DFT results

Calculations on Al substituting for Mo at the tetragonal MoSi₂(110)/Ti-terminated TiN(111) coincidence interface (one solute atom per 0.71 nm², matched at 4:9 surface cells, rotated by 0.1°, TiN strained by 0.9% and 0.6%) with DFT-PBEsol (remark: not checked against measurements; an idealized interface, with no sites tried inside the TiN) yield a segregation energy from a substitutional site in bulk MoSi2 (negative if bound) (most stable site) of -2.00 eV.
With DFT-r2SCAN, we obtain for B substituting for Si at the coincidence interface of tetragonal MoSi2(110) with Ru(0001) (substituting for Si 0.3 Å from the interface plane, one solute atom per 1.24 nm², matched at 7:19 surface cells, rotated by 4.2°, Ru strained by 1.6% and 1.3%) (remark: not checked against measurements; an idealized interface, with no sites tried inside the Ru; the solute relaxes over 1 Å off that site) a segregation energy from a substitutional site in bulk MoSi2 (negative if bound) of -0.38 eV.